PET-MAD-S 1.6 (machine-learned potential) predicts that La2YO2 (space group I4/mmm) (+1.2% uniaxial strain along [100]) has an atomic volume of 28.3 Å3/atom.
MACE-MPA-0 (machine-learned potential) gives ZrNb3Mo3Al (space group R3) an atomic volume of 17.3 Å3/atom.
r²SCAN predicts that rhombohedral Pb₄SrTe₅ (space group R-3m) (+1.6% equibiaxial strain in (0001)) has an atomic volume of 36.1 Å3/atom.
PET-OMat-S (machine-learned potential) predicts that hexagonal Mn₄SnC₂As (space group P-6m2) (remark: not the ground state) has an atomic volume of 12.0 Å3/atom.